Calculated properties

When hexagonal SnZnTe2 (P63mc) is calculated with r2SCAN+D3(BJ), the E_f is -0.28 eV/atom. When trigonal Pb2Bi2S5 (P-3m1) is calculated with r2SCAN+rVV10, the E_f is -0.58 eV/atom. We ran GGA-PBEsol on hexagonal aluminum diboride (AlB2) (P6/mmm) and found that its E_f is -0.08 eV/atom. Measurements on AlB2 (P6/mmm) find a formation enthalpy of -67 kJ/mol (hexagonal). When rhombohedral TiPd4Al3 (R-3m) is calculated with r²SCAN, the E_f is -0.82 eV/atom. We ran GGA-PBEsol on BaCa3Pt6Cu2 (R3m) and found that its E_f is -0.73 eV/atom. When tetragonal Ta4Ru (I4/m) is calculated with r2SCAN+D3(BJ)-ATM, the E_f is -0.25 eV/atom. When LiZrSe2 (P-3m1) is calculated with GGA-PBEsol, the E_f is -1.41 eV/atom. When monoclinic Ag2Ga2SSe3 (C2) is calculated with r²SCAN, the E_f is -0.56 eV/atom.